Simulation summary

crystal & symmetry & system & theory & remark & result \\
\hline
LaCe2In2 & Imm2, no. 44 & - & r²SCAN & - & DOS near EF (about ±0.4 eV) 1.469 states/eV per atom; electron spin polarization in an energy window around EF 52.13 %; maximum local spin moment 0.924 μB \\
In4BiSb3 & I4mm & - & OFR2 & - & DOS near EF (about ±0.4 eV) 0.353 states/eV per atom; E_mix (ref. InBi and InSb, both P4/nmm) 1.311 meV per atom \\
TiNb2Mo4Al & R-3m & - & r²SCAN & - & DOS near EF (about ±0.4 eV) 0.930 states/eV per atom \\
CeNi2Si2 & I4/mmm, no. 139 & neutral missing Ce atom (VCe), 25-atom cell & r²SCAN & - & DOS near EF (about ±0.4 eV) 1.440 states/eV per atom \\
ordered BaMg1.5Zn0.5 & R-3m, no. 166 & In on the Mg site (InMg), 1 in 12 & vdW-DF2 & - & DOS near EF (about ±0.4 eV) 0.894 states/eV per atom \\
ordered LuSe0.75S0.25 & Pm-3m, no. 221 & neutral missing Lu atom (VLu) (next to 2 S and 4 Se), 32-atom cell & optB88-vdW & - & DOS near EF (about ±0.4 eV) 0.424 states/eV per atom \\
V2W5C2N5 & P3m1 & Ti substituting for W (site 3 of 5), 20% Ti & MS2 & - & DOS near EF (about ±0.4 eV) 0.437 states/eV per atom \\
Ta5Nb3C8 & P4/mmm & Hf substituting for Ta (site 2 of 2), 1 in 10 & HSE06 & - & DOS near EF (about ±0.4 eV) 0.269 states/eV per atom \\
Y2PdCu3Ga4 & C222 & - & r2SCAN+D3(BJ)-ATM+SOC & - & DOS near EF (about ±0.4 eV) 0.462 states/eV per atom \\
Cu2Sn & P4/nmm & - & HSE06 & doubtful & DOS near EF (about ±0.4 eV) 0.260 states/eV per atom \\
NdAlGe2 & P-3m1, no. 164 & - & HSE12 & doubtful: it relaxed to a cell whose proportions differ from the given one's by over 8% & DOS near EF (about ±0.4 eV) 0.364 states/eV per atom; electron spin polarization in an energy window around EF 82.07 %; maximum local spin moment 3.754 μB \\
Pt2BiSb & P-6m2, no. 187 & neutral Bi on the Sb site (BiSb), 32-atom cell & AM05 & - & DOS near EF (about ±0.4 eV) 0.495 states/eV per atom \\
YAlSn2 & P4/mmm, no. 123 & neutral Y on the Al site (YAl), 32-atom cell & r2SCAN+D3(BJ) & - & DOS near EF (about ±0.4 eV) 0.436 states/eV per atom \\
TaMo3Se8 & P-6m2 & Te substituting for Se (site 4 of 4), 1 in 24 & r2SCAN+rVV10 & - & DOS near EF (about ±0.4 eV) 0.204 states/eV per atom \\
MoNiAs & P-62m, no. 189 & Ge on the As site (GeAs) (3-fold site), 1 in 9 & r²SCAN & - & DOS near EF (about ±0.4 eV) 0.665 states/eV per atom \\
Zr3NO & R-3, no. 148 & - & HSE06 & - & DOS near EF (about ±0.4 eV) 0.340 states/eV per atom \\
Ba4CaAl5Sn & P-6m2, no. 187 & - & r2SCAN+SOC & - & DOS near EF (about ±0.4 eV) 0.341 states/eV per atom \\
Ba2SnBiO6 & Fm-3m, no. 225 & neutral missing Ba atom (VBa), 40-atom cell & GGA-PBEsol & doubtful & DOS near EF (about ±0.4 eV) 0.084 states/eV per atom \\
Ir2PdSi2 & P4/mbm, no. 127 & neutral missing Pd atom (VPd), 40-atom cell & r2SCAN+SOC & - & DOS near EF (about ±0.4 eV) 0.313 states/eV per atom \\
Zr3MoRh2 & P4/mmm & - & GGA-PBEsol & - & DOS near EF (about ±0.4 eV) 0.690 states/eV per atom \\
La3Al2 & P4/mbm, no. 127 & - & SCAN+rVV10 & - & DOS near EF (about ±0.4 eV) 1.132 states/eV per atom \\
Pt7Cu2 & P-31m, no. 162 & - & LDA & - & DOS near EF (about ±0.4 eV) 1.153 states/eV per atom \\
Ti3AuH3 & Pm-3n & - & PBEsol+SOC & - & DOS near EF (about ±0.4 eV) 0.547 states/eV per atom \\
B2 NiAl & Pm-3m & - & PBEsol+SOC & - & DOS near EF (about ±0.4 eV) 0.444 states/eV per atom \\